First-principles data

Formula, Case, Functional, Remark, Result
reaction acac* + HI* → Hacac* + I* on Ni(111), "Hacac: acetylacetone (enol), acac: acetylacetonate", optB88-vdW//rev-vdW-DF2, not checked against measurements, reaction energy (each species adsorbed separately) -1.51 eV
substitutional F on the O site in amorphous In-Ga-O (In:Ga = 1:5), "at an O site originally bonded to Ga at 1.84 Å, Ga at 1.90 Å, Ga at 1.98 Å", HSE06 (relaxed in HSE06), a learned potential made the glass; not checked against measurements; one site in one model, transition level below conduction band (+1/-1) -0.61 eV